First-principles data

With DFT (PBEsol), we obtain for the band of the symmetric C-H stretch of CH3 bonded to N (6 modes per cell) at the reacting site after the step O-H* + Mo(NMe2)4 → O-Mo(NMe2)3* + HNMe2 on SiO2(101) (α-cristobalite, 4.9 single silanols/nm²) (slab model with a cell area of 1.6 nm²) (remark: the product may have lower forms) a mean length of the stretching bonds of 1.109 Å. Calculations on the recoil ejection of HfF from the surface of amorphous HfO2 with 6.7 OH per nm², then modified (OH replaced by F: 6.7 per nm²) (kick along the outward normal to the group HfF as a whole with ligands that it shared with its neighbours, which has 4 Hf-O, 2 Hf-F and 1 F-Hf bonds to the surface and whose Hf lies 3.49 Å below the highest atom, 1.19 nm² cell at 0 K, one trajectory after a recoil of 25.7 eV) with r²SCAN molecular dynamics (remark: a learned potential made the glass) yield a gain in potential energy (at 10.27 fs) of 2.01 eV, a gain in potential energy (at 21.75 fs) of 4.98 eV, a gain in potential energy (at 34.23 fs) of 6.84 eV, a gain in potential energy (at 47.89 fs) of 7.38 eV, a gain in potential energy (at 61.44 fs) of 9.14 eV and a gain in potential energy (at 78.47 fs) of 9.17 eV. With RPBE//r²SCAN+rVV10, we obtain for the reaction H(g) → H(surface) on (10-10)-oriented β-phase Si3N4, starting from a bare surface, with 3.0 adsorbed H per square nanometer (in-plane supercell area: 1.32 nm2) (remark: not checked against measurements; a rebuilt layer, which a real surface needn't reach) a mean reaction energy (from zero up to this coverage) of -3.77 eV. With ωB97X-D3(BJ), we obtain for the gas-phase protonolysis TS for Ga(C2H5)3 + CH3C(O)OH → Ga(CH3C(O)O)(C2H5)2 + C2H6 (reaction path with 2S+1 = 1) a Ga-C distance (breaking bond) of 2.17 Å, a Ga-C Mayer bond order (breaking bond) of 0.58, a H-O distance (breaking bond) of 1.21 Å, a H-O Mayer bond order (breaking bond) of 0.50, a Ga-O distance (forming bond) of 2.01 Å and a Ga-O Mayer bond order (forming bond) of 0.52. With RPBE, we obtain for a regular Hf–O bond near the a-HfO2/monolayer WS2 interface (2.2 Å into the amorphous HfO2 from interface 1, total charge 0, reaction: Hf-O + HF → Hf-F + H-O) (remark: one path at one site in one model; the start was held apart, and is no minimum; not checked against measurements) an energy of the initial state relative to the neutral site alone and HF in the gas of 1.15 eV. Calculations on an O atom (bonded to H and C, and to Ta of the surface) of intact adsorbed MeOH on a-Ta2O5 functionalized with OH at 4.7 groups/nm² (adsorbed at an areal density of 0.79/nm²) with r²SCAN ΔSCF on r²SCAN+rVV10 geometries (remark: its lab check passed, but had no case like this; one small patch, and a learned potential made the glass; the surface is metastable, as it has a lower form) yield a core-level O 1s binding energy (from the vacuum level of the adsorbate-free surface, calibrated to one measured line) of 538.80 eV, a core-level O 1s binding-energy shift (relative to the substrate's own line) of 3.57 eV, an initial-state part of the O 1s shift (relative to the substrate's own line) of 1.75 eV and a final-state (screening) part of the O 1s shift (relative to the substrate's own line) of 1.82 eV. With rev-vdW-DF2, we obtain for a single Ag adatom on bare RuO2(110) (remark: the same calculation in r2SCAN+rVV10 missed its lab check on metal adatoms) an adsorption energy from the free atom (negative if bound) of -1.627 eV. With rev-vdW-DF2, we obtain for the band of the symmetric Ru-Si stretch of SiH bonded to three Ru (one mode per cell) at the reacting site before the step SiH2* → SiH* + H* (earlier: SiH4 dissociates at its bond to H, then the fragment gives H to the face) on bare Ru(0001) (1.0 nm² cell) (remark: one H had left the Si atom beforehand, which the equation doesn't show) a mean length of the stretching bonds of 2.364 Å. With DD-PBE0, we obtain for Cl occupying the oxygen site in a-InGaZnO4 (O site with Ga–O = 1.83 Å and Zn–O = 1.93, 1.96 Å before defect formation) (remark: a learned potential made the glass; not checked against measurements; one site in one model; includes a lasting rearrangement of the glass) a Fermi level, counted upwards from the conduction band minimum, at which the ion takes two electrons and parts into a neutral O vacancy and a distant ion (charge +1) of 0.82 eV. Calculations on La substituting for Al in copper dialuminide [I4/mcm, #140] (chemical potentials bounded by the elemental phases or spontaneous vacancy formation, competing compounds not considered) with optB86b-vdW on r²SCAN geometries (remark: not checked against measurements) yield a solution energy (Cu-rich, La from bulk La) of -0.33 eV and a solution energy (Al-rich, La from bulk La) of -0.09 eV. Calculations on the gas-phase dissociative electron attachment e⁻ + Hf(NMe2)3(O2CH) → Hf(NMe2)2(O2CH)⁻ + NMe2 with B2GP-PLYP-D3(BJ)//ωB97X-D3(BJ) (remark: not checked against measurements) yield a thermochemical threshold energy at 0 K of 3.87 eV. Calculations on interstitial Pd in monoclinic ZrO2 [P21/c] (in the lowest form on its migration path) with DFT (PBEsol) (remark: not checked against measurements) yield a relaxation volume (charge +2, Fermi level at the valence band top) of 10.4 Å³ and a relaxation volume (charge +2, Fermi level at the conduction band bottom) of 12.3 Å³. With HISS, we obtain for C substituting for O next to a missing O atom in monoclinic gallia (on O bonded to 3 Ga at 1.91 Å on average and O bonded to 4 Ga at 2.01 Å on average, magnetization 1 μB per cell at charge +1 and 0 μB per cell at charge 0, not the lowest-energy form at charge +1) (remark: one charge is never the lowest (negative U); such values missed their lab check) a relaxation energy (charge +1, from the geometry of charge 0) of 1.37 eV, a Huang Rhys factor (charge +1, from the geometry of charge 0) of 40, an effective phonon energy (charge +1, along the +1/0 configuration coordinate) of 30 meV, a relaxation energy (charge 0, from the geometry of charge +1) of 1.54 eV, a Huang Rhys factor (charge 0, from the geometry of charge +1) of 39 and an effective phonon energy (charge 0, along the +1/0 configuration coordinate) of 35 meV. Calculations on an In atom (with a share of the trapped electrons; neighbours O at 2.08, 2.11, 2.26 and 2.34 Å; nearest metal Ga at 2.62 Å; 5.64 Å from the defect) at interstitial H (charge -1; as a hydroxyl; nearest metals Zn at 2.4 Å, Ga at 2.4 Å, Ga at 2.4 Å, Ga at 2.5 Å and Ga at 2.7 Å) in amorphous mixed oxide of indium, gallium and zinc in the atomic proportions 1:4:1 with LAK ΔSCF on r²SCAN geometries (remark: not checked against measurements; a learned potential made the glass; metals trap two of the electrons, and in HSE06 such forms are almost never as stable as charge +1; includes a lasting rearrangement of the glass; without the cell's charged background, about 0.2 eV higher per unit of positive charge) yield a core-level In 3d binding-energy shift (relative to its element's mean in the defect-free film) of -0.63 eV. Calculations on one Kr atom in amorphous SnO2 network (deepest energy well in a single cell, centered 2.69 Å from the closest atom of the undisturbed matrix, with a closest contact of 2.83 Å between Kr and O) with r²SCAN on r²SCAN+rVV10 geometries (remark: not checked against measurements; a learned potential made the glass) yield a solution energy (from the free gas, negative if bound) of 0.70 eV. Calculations on F on O's site next to La on Al's site in α-Al2O3 [R-3c] (charge 0, spin 1/2, about C1 symmetry, nucleus: La with 9 O at 2.15 to 3.05 Å and 1 F at 2.22 Å, part of the defect, 3.09 Å from the atom with the most spin) with DD-PBE0 on HSE06 geometries (remark: this charge is never the stable one) yield a net spin on the atom (in its Voronoi cell) of 0.188 electrons.